DFT results

PET-OMAD-S (machine-learned potential) gives In2AlAs3 (space group Imm2, no. 44) a mean atomic volume of 26.3 Å³ per atom.